Ag3O in P-31m | r2SCAN | spin polarisation of the current, negative for the minority spin 0.0 %
NdRh3B2 in P6/mmm | r²SCAN+rVV10 | spin polarisation of the current, negative for the minority spin 0.0 % | root-mean-square Fermi velocity 5.28 10⁵ m/s | lowest plasma frequency of any direction 3.20 eV | resistivity times mean free path 11.7 10⁻¹⁶ Ω m² | resistivity times mean free path, along the best axis 5.7 10⁻¹⁶ Ω m² | resistivity times mean free path, along the worst axis 24.5 10⁻¹⁶ Ω m²